First-principles data

C11H8BrN3O (space group P-1), at 2 GPa
functional: r2SCAN+D3(BJ)
remark: doubtful
effective mass of electrons: 2.48 m0

S (space group No. 14), external pressure of 2 GPa
functional: GLLB-SC
remark: doubtful
effective mass of electrons: 1.25 m0